First-principles data

At the PET-OMAD-S (machine-learned potential) level, Sr2Mg2SiGe [P21/m] shows a cell volume per atom of 25 Å³/atom.